r²SCAN predicts that LaVN3 (space group C2/m) (temperature: 300, grain: 20) has a r2SCAN Boltzmann-transport lattice thermal conductivity κl along the best-conducting direction at 300 K of 2.41 W/(m·K), a direction-averaged phonon thermal conductivity of the isotopically pure crystal at 300 K from the Boltzmann transport equation with r2SCAN of 2.06 W/(m·K), a Γ_4ph/Γ_total of heat-carrying phonons at 300 K (r2SCAN, BTE) of 6.8 %, a phonon mean free path at which the normalized cumulative κL reaches 0.5 (BTE with r2SCAN, T = 300 K) of 9.2 nm, a phononic thermal conductivity κph parallel to the crystallographic a axis at 300 K from the BTE at the r2SCAN level of 1.87 W/(m·K) and a BTE-calculated b-direction phonon thermal conductivity κph at 300 K in r2SCAN of 2.41 W/(m·K). r²SCAN predicts that the (021) surface of RbBiZnTe3 (space group Cmcm) has a surface energy of 0.23 J m-2. r2SCAN+rVV10 predicts that tetragonal KInTe2 (space group I4/mcm, #140) (temperature: 300) has a κL along c at 300 K (r2SCAN-BTE) of 3.06 W/(m·K). r²SCAN gives Sc3O4Br (space group Cmcm) a low-frequency dielectric constant of 17.0. r²SCAN predicts that CdGeO3 ilmenite (space group R-3, #148) has a calculated Kane parameter Ep for the transition across the lowest direct bandgap of 1.38 eV. r²SCAN predicts that Y4CoCu3 (space group Pmm2) has a formation energy per atom of -0.18 eV/atom. the Bethe-Salpeter equation for an X-ray absorption spectrum (on r2SCAN's bands) gives anti-Ruddlesden–Popper Ca4Bi2O a BSE absorption cross-section at the first O K-edge peak of 2.52 Mb. optB86b-vdW gives orthorhombic Si2Se (space group Pmmn, #59) a mass density of 3.40 g cm⁻³, a ΔE vs. competing phases of 135 meV/atom and a N(EF) of 0.05 per eV per atom. r2SCAN+U predicts that melilite-type K2CoV2O7 has a maximum longitudinal piezoelectric strain coefficient of 0.9 pC/N, a largest e33 over all crystal orientations of 0.02 C/m2, a maximum e31,f of 0.08 C/m2, a hydrostatic piezoelectric strain constant of 0.0 pC/N and a max. piezoelectric shear coefficient d_shear of 3.9 pC/N. r2SCAN+U gives monoclinic Ca5VO6 (space group C2/m, #12) a net magnetization of 0.00 μB per atom. HSE06+D3 predicts that γ-In2S3 (space group P-3m1, #164) has a calculated smallest valence-to-conduction band separation at the same k-point of 1.96 eV, a mass density of 4.98 g cm⁻³ and a ΔE vs. competing phases of 32 meV/atom. Experiment gives it a density of 4.8 g/cm³ (γ, layered, stabilised with Sb). Experiment gives In2S3 (β, I41/amd) a smallest direct gap of 2.03 eV (300 K, optical). r²SCAN predicts that orthorhombic TlAgS(100) surface (space group Pnma, #62) has a surface energy of 0.22 J m-2. r²SCAN predicts that tetragonal Ni2Si (space group I4/mmm, #139) has an incompressibility of 186 GPa. Measurements on Ni2Si (orthorhombic Pbnm, Pnma) find a bulk modulus of 147 GPa (x-ray diffraction). r²SCAN predicts that orthorhombic MgSnAsP (space group I212121, #24) (carriers: holes, per-atom: 0.1) has a superconducting Tc at 0.1 holes/atom (r2SCAN) of 0.7 K, a superconducting Tc from an anisotropic r2SCAN calculation at a hole concentration of 0.1 per atom of 0.7 K, an EPC constant λ at a p-type doping level of 0.1 holes/atom (r2SCAN) of 0.44 and a logarithmic average phonon frequency ω_log at 0.1 holes per atom in r2SCAN of 11.3 meV. G0W0@r2SCAN predicts that orthorhombic Zn3WN4 (space group Pmn21, #31) (start: r²SCAN) has a minimum direct gap from r²SCAN-based G₀W₀ of 4.02 eV and a difference between the direct and fundamental band gaps (G0W0 from r2SCAN) of 0.24 eV. r²SCAN gives tetragonal Zr4Fe4Si7 (space group I4/mmm, #139) a net magnetization of 0.00 μB per atom. r²SCAN predicts that rhombohedral Ca3Si9B36C (space group R3m, #160) has a low-frequency dielectric constant of 10.7. HSE gives chalcopyrite MgSiAs2 (space group I-42d, #122) an average volume per atom of 23.4 Å³/atom. r²SCAN predicts that Zr5As2Te4 (space group R-3m) has a net magnetization of 0.00 μB per atom. r²SCAN predicts that cubic GdCu2In (space group Fm-3m, #225) has an incompressibility of 92 GPa. r²SCAN gives monoclinic Cu2HgSiSe2S2(100) surface (space group C2, #5) a surface energy of 0.31 J m-2. phonons alone in PBEsol, at 300 K predicts that trigonal Sn2Te3 (space group P-3m1, #164) has a 300 K mean free path of conduction electrons of 6.2 nm. r2SCAN, from the optical spectrum gives orthorhombic Tm6Ni2Pb (space group Immm, #71) a plasma frequency ωp of the free electrons of 1.45 eV. the Bethe-Salpeter equation for an X-ray absorption spectrum (on r2SCAN's bands) predicts that IrSbS (space group Pca21) has a BSE absorption cross-section at the first S K-edge peak of 0.35 Mb.